Calculations on intermetallic Mg2TiAl (P4/mmm) with rSCAN yield a formation energy from the elements of -0.1 eV/atom.
Calculations on KInCl2 (potassium indium chloride) (R-3m) with DFT-LDA (remark: doubtful: it relaxed to a cell whose proportions differ from the given one's by over 8%) yield a formation energy from the elements of -1.3 eV/atom.
With DFT (PBEsol), we obtain for Ba4CaTe5 (barium calcium telluride) (R-3m) a formation energy from the elements of -1.8 eV/atom.
Calculations on Ba2Ag5YSe5S (Cm) with DFT (PBEsol) yield a formation energy from the elements of -1.0 eV/atom.
With SevenNet-0+D3(BJ) (machine-learned potential), we obtain for MgCd3S2Se2 (Pm) a formation energy from the elements of -0.8 eV/atom.
With r2SCAN meta-GGA, we obtain for LaNiRuGe2 (lanthanum nickel ruthenium germanide) (I-4m2) a formation energy from the elements of -0.7 eV/atom.
With DFT-LDA, we obtain for ScAlO3 (scandium aluminum oxide) (R-3c) a formation energy from the elements of -3.6 eV/atom.
Calculations on Ra2ZnSO6 (Fm-3m) with revTPSS (remark: doubtful: it includes the strain energy of another functional's geometry) yield a formation energy from the elements of -1.6 eV/atom.
With DFT (PBEsol), we obtain for intermetallic Sc2AgSn (Fm-3m) a formation energy from the elements of -0.5 eV/atom.
With MACE-MPA-0 (machine-learned potential), we obtain for intermetallic Mg3Zr4Al (P4/mmm) a formation energy from the elements of 0.0 eV/atom.
Calculations on intermetallic Y2TiIn2 (Immm) with TM (remark: doubtful: it includes the strain energy of another functional's geometry) yield a formation energy from the elements of -0.3 eV/atom.
Calculations on Zr2AgIn (P4/mmm) with WC yield a formation energy from the elements of -0.3 eV/atom.
As measured, SiO2 (α) has a formation enthalpy of -3.146 eV/atom (single crystal, 298.15 K, calorimetry). With DFT (PBEsol), we obtain for SiO2 (Pnma) a formation energy from the elements of -2.7 eV/atom.
Calculations on Cu3InFe2S6 (copper indium iron sulfide) (C2) with PET-OMat-S (machine-learned potential) (remark: not the ground state) yield a formation energy from the elements of -0.4 eV/atom.
With HSE06 hybrid DFT, we obtain for SiGe7 (R3) (remark: doubtful: it includes the strain energy of another functional's geometry) a formation energy from the elements of 0.2 eV/atom.
Calculations on LiGeNO (Pmmn) with r2SCAN meta-GGA yield a formation energy from the elements of -1.1 eV/atom.
Calculations on SrZnInGe2 (strontium zinc indium germanide) (Imm2) with PET-OMAD-S (machine-learned potential) yield a formation energy from the elements of -0.3 eV/atom.
Calculations on HfMoS4 (hafnium molybdenum sulfide) (R3m) with HSE06+D3(BJ) yield a formation energy from the elements of -1.3 eV/atom.
Calculations on ZnBr3 (C2) with PET-OMAD-S (machine-learned potential) yield a formation energy from the elements of -0.8 eV/atom.
Calculations on NaMoTl2F6 (sodium molybdenum thallium fluoride) (Fm-3m) with DFT-LDA (remark: doubtful: it includes the strain energy of another functional's geometry) yield a formation energy from the elements of -2.3 eV/atom.
Calculations on intermetallic Ti3RePd2 (P4/mmm) with r2SCAN meta-GGA yield a formation energy from the elements of -0.6 eV/atom.
Calculations on Ta3TiSi8 (tantalum titanium silicide) (C222) with MACE-MPA-0 (machine-learned potential) yield a formation energy from the elements of -0.5 eV/atom.
Calculations on ZrTaNb2N4 (Pmm2) with LAK (remark: doubtful: it includes the strain energy of another functional's geometry) yield a formation energy from the elements of -1.3 eV/atom.
With DFT (PBEsol), we obtain for Lu2RuP (lutetium ruthenium phosphide) (Amm2) a formation energy from the elements of -0.9 eV/atom.